Simulation summary

MoO2Cl2 on the unpassivated, Ti-terminated (111) surface of TiN (coverage 1.08 per nm², reacted: split into MoO2Cl (on Ti) and Cl (on Ti), 1 Mo-Cl bond opened) was studied in rev-vdW-DF2 (remark: the same calculation in r2SCAN+rVV10 missed its lab check; other products may be lower), where its ΔE_ads, reactive, from the gas phase (exothermic < 0) equals -9.08 eV.
SiCl4 adsorbed on Ge(100)-(2×1), with one OH and one H on each dimer, and every OH on the same side of the row (coverage 0.78 per nm², reacted: split into SiOHCl3 (with OH from the surface, unbound) and Cl (on Ge), 1 Si-Cl bond opened) was studied in HSE06-D3//r2SCAN+rVV10 (remark: not checked against measurements; other products may be lower), where its ΔE_ads, reactive, from the gas phase (exothermic < 0) equals -1.65 eV.
atomic F adsorbed on α-cristobalite SiO2(101) with 4.9 NH2 per nm² (coverage 0.61 per nm², reacted: HF (with H from the surface, unbound)) was studied in HSE06-D3//r2SCAN+rVV10 (remark: not checked against measurements; the surface is metastable, as it has a lower form; other products may be lower), where its ΔE_ads, reactive, from the gas phase (exothermic < 0) equals -1.63 eV.
Within r2SCAN+rVV10, InMe3 adsorbed on W(110), with half a layer of O in threefold hollows (2×1) (coverage 0.88 per nm², reacted: split into InCH3 (on W) and 2 × CH3 (on W), 2 In-C bonds opened) (remark: not checked against measurements; other products may be lower) is found to have a ΔE_ads, reactive, from the gas phase (exothermic < 0) of -2.44 eV.
Within r2SCAN+rVV10, SiH2(NEt2)2 adsorbed on bare Ru(0001) (coverage 0.63 per nm², reacted: split into SiC8H20N2 (on Ru) and 2 × H (on Ru), 2 Si-H bonds opened) (remark: this method missed its lab check; other products may be lower) is found to have a ΔE_ads, reactive, from the gas phase (exothermic < 0) of -4.45 eV.
Within r2SCAN+rVV10, HfCp(NMe2)3 adsorbed on amorphous HfO2 with 6.7 OH per nm² (coverage 0.84 per nm², reacted: split into HfC9H17N2 (on O) and C2H7N (with H from the surface, unbound), 1 Hf-N bond opened) (remark: not checked against measurements; one small patch, and a learned potential made the glass; other products may be lower) is found to have a ΔE_ads, reactive, from the gas phase (exothermic < 0) of -2.19 eV.
Within HSE06-D3//r2SCAN+rVV10, acetylacetone (enol) adsorbed on bare GaN(10-10) (coverage 1.01 per nm², reacted: split into C5H7O2 (on Ga) and H (on N), 1 O-H bond opened) (remark: not checked against measurements; other products may be lower) is found to have a ΔE_ads, reactive, from the gas phase (exothermic < 0) of -3.67 eV.
ZnEt2 adsorbed on amorphous Al2O3 with 7.2 OH per nm² (coverage 0.45 per nm², reacted: split into ZnC2H5 (on O) and C2H5 (on Al), 1 Zn-C bond opened) was studied in RPBE-D3//r2SCAN+rVV10 (remark: not checked against measurements; one small patch, and a learned potential made the glass; the surface is metastable, as it has a lower form; other products may be lower), where its ΔE_ads, reactive, from the gas phase (exothermic < 0) equals -1.17 eV.
Within rev-vdW-DF2, acetic acid adsorbed on bare θ-TaN(0001), ending in Ta (coverage 1.12 per nm², reacted: split into C2H3O (on Ta), O (on Ta) and H (on Ta), 1 C-O and 1 O-H bonds opened) (remark: the same calculation in r2SCAN+rVV10 missed its lab check; the surface is metastable, as it has a lower form; other products may be lower) is found to have a ΔE_ads, reactive, from the gas phase (exothermic < 0) of -6.89 eV.
O3 on pristine cubic (bixbyite) In2O3(111) (coverage 0.56 per nm², reacted: split into O2 (on In) and O (on In and O), 1 O-O bond opened) was studied in rev-vdW-DF2//r2SCAN+rVV10 (remark: other products may be lower), where its ΔE_ads, reactive, from the gas phase (exothermic < 0) equals -0.83 eV.
Within HSE06-D3//r2SCAN+rVV10, HCOOH on fluorinated wurtzite ZnO(10-10) with 11.9 F/nm² (coverage 0.75 per nm², reacted: split into CHO2 (on Zn) and H (on O), 1 O-H bond opened) (remark: not checked against measurements; the surface is metastable, as it has a lower form; other products may be lower) is found to have a ΔE_ads, reactive, from the gas phase (exothermic < 0) of -1.06 eV.
Within ωB97M-V//r2SCAN+rVV10, Co(CO)3(NO) on the Si(100)-(2×1):H surface, one H on every dimer atom (coverage 0.85 per nm², reacted: 1 of its O on 1 Si, its N on 1 Si, inserted into a surface bond, and in the surface 1 Si-Si bond opened) (remark: not checked against measurements; other products may be lower) is found to have a ΔE_ads, reactive, from the gas phase (exothermic < 0) of -1.32 eV.
SiF4 adsorbed on the clean anatase TiO2(101) surface (coverage 0.86 per nm², reacted: split into SiF3 (on O and Ti) and F (on Ti), 1 Si-F bond opened) was studied in RPBE-D3//r2SCAN+rVV10 (remark: not checked against measurements; other products may be lower), where its ΔE_ads, reactive, from the gas phase (exothermic < 0) equals -0.86 eV.
atomic O adsorbed on diamond(100)-(2×1), with one H on each dimer atom (coverage 0.99 per nm², reacted: OH (with H from the surface, on C)) was studied in HSE06-D3//r2SCAN+rVV10 (remark: not checked against measurements), where its ΔE_ads, reactive, from the gas phase (exothermic < 0) equals -4.43 eV and its reactive adsorption energy (against half a free O2 molecule) equals -1.71 eV.
Within ωB97M-V//r2SCAN+rVV10, MeOH adsorbed on amorphous InGaZnO4 with 6.9 OH per nm² (coverage 0.86 per nm², reacted: split into CH3O (on Ga) and H (on O), 1 O-H bond opened) (remark: not checked against measurements; one small patch, and a learned potential made the glass; the surface is metastable, as it has a lower form; other products may be lower) is found to have a ΔE_ads, reactive, from the gas phase (exothermic < 0) of -1.23 eV.
HCHO on (2×1) Si0.5Ge0.5(100) with the dimer dangling bonds saturated by hydrogen, one H per dimer atom (coverage 0.82 per nm², reacted: CH3O (with H from the surface, on Si)) was studied in RPBE-D3//r2SCAN+rVV10 (remark: not checked against measurements; one random arrangement of the alloy; other products may be lower), where its ΔE_ads, reactive, from the gas phase (exothermic < 0) equals -1.75 eV.
CHF3 adsorbed on bare β-Si3N4(0001) (coverage 0.67 per nm², reacted: split into CHF (on N) and 2 × F (on Si), 2 C-F bonds opened) was studied in RPBE-D3//r2SCAN+rVV10 (remark: not checked against measurements; the surface is metastable, as it has a lower form; other products may be lower), where its ΔE_ads, reactive, from the gas phase (exothermic < 0) equals -4.69 eV.
Within r2SCAN+rVV10, H2S* on bixbyite Y2O3(111) fluorinated with 3.1 bridging F per nm² (coverage 0.52 per nm², reacted: split into SH (on Y) and H (on O), 1 S-H bond opened) (remark: not checked against measurements; other products may be lower) is found to have a ΔE_ads, reactive, from the gas phase (exothermic < 0) of -1.90 eV.
HF precursor or reactant on an unpassivated β-Ga2O3(010) surface (coverage 0.73 per nm², reacted: split into F (on Ga) and H (on O), 1 F-H bond opened) was studied in rev-vdW-DF2//r2SCAN+rVV10 (remark: not checked against measurements; the surface is metastable, as it has a lower form), where its ΔE_ads, reactive, from the gas phase (exothermic < 0) equals -2.24 eV.
Within RPBE-D3//r2SCAN+rVV10, Me3Ga on the clean (10-10) face of AlN (coverage 1.08 per nm², reacted: split into GaCH3 (on Al and N) and 2 × CH3 (on Al), 2 Ga-C bonds opened) (remark: not checked against measurements; other products may be lower) is found to have a ΔE_ads, reactive, from the gas phase (exothermic < 0) of -2.36 eV.
EtSH adsorbed on bare hexagonal La2O3(0001) (coverage 0.83 per nm², reacted: split into C2H5S (on La) and H (on O), 1 S-H bond opened) was studied in HSE06-D3//r2SCAN+rVV10 (remark: not checked against measurements; other products may be lower), where its ΔE_ads, reactive, from the gas phase (exothermic < 0) equals -1.58 eV.
Within rev-vdW-DF2, WO2Cl2 adsorbed on bare Cu(111) (coverage 1.14 per nm², reacted: split into WO2Cl (on Cu) and Cl (on Cu), 1 W-Cl bond opened) (remark: the same calculation in r2SCAN+rVV10 missed its lab check; other products may be lower) is found to have a ΔE_ads, reactive, from the gas phase (exothermic < 0) of -1.29 eV.
Rh(111) with adsorbed Co(CO)3(NO) and no other surface species or termination layer (coverage 1.01 per nm², reacted: split into CoC2NO3 (on Rh) and CO (on Rh), 1 Co-C bond opened) was studied in r2SCAN+rVV10 (remark: this method missed its lab check; other products may be lower), where its ΔE_ads, reactive, from the gas phase (exothermic < 0) equals -4.19 eV.
Within vdW-DF2, SiMe3F adsorbed on bare NiSi(010), in the setting Pnma, whose b is the shortest axis (coverage 0.89 per nm², reacted: split into SiC3H9 (on Si) and F (on Si), 1 Si-F bond opened) (remark: not checked against measurements; the thin slab distorts; the surface is metastable, as it has a lower form; other products may be lower) is found to have a ΔE_ads, reactive, from the gas phase (exothermic < 0) of -0.88 eV.
Within r2SCAN+rVV10, GaEt3 adsorbed on bare Ir(111) (coverage 0.98 per nm², reacted: split into GaC2H5 (on Ir) and 2 × C2H5 (on Ir), 2 Ga-C bonds opened) (remark: this method missed its lab check) is found to have a ΔE_ads, reactive, from the gas phase (exothermic < 0) of -3.81 eV.
adsorbed F2 on a hydroxylated rutile SnO2(110) slab with 4.7 terminal OH and 4.7 bridging OH per square nanometre (coverage 0.78 per nm², reacted: split into OHF (with OH from the surface, unbound) and F (on Sn), 1 F-F bond opened) was studied in HSE06-D3//r2SCAN+rVV10 (remark: not checked against measurements; depends on the slab's thickness; other products may be lower), where its ΔE_ads, reactive, from the gas phase (exothermic < 0) equals -1.97 eV.
Within RPBE-D3//r2SCAN+rVV10, AlMe2Cl adsorbed on bare rutile GeO2(110) (coverage 0.93 per nm², reacted: split into AlCH3Cl (on O) and CH3 (on Ge), 1 Al-C bond opened) (remark: not checked against measurements; depends on the slab's thickness; counts from the monomer, though the vapour can be largely dimers; other products may be lower) is found to have a ΔE_ads, reactive, from the gas phase (exothermic < 0) of -3.43 eV.
Sn(NMe2)4 adsorbed on bare C54-TiSi2(001) (coverage 0.64 per nm², reacted: split into SnC2H6N (on Si and Ti), 2 × C2H6N (on Ti) and C2H6N (on Si), 3 Sn-N bonds opened) was studied in r2SCAN+rVV10 (remark: not checked against measurements; the thin slab distorts; the surface is metastable, as it has a lower form; other products may be lower), where its ΔE_ads, reactive, from the gas phase (exothermic < 0) equals -4.84 eV.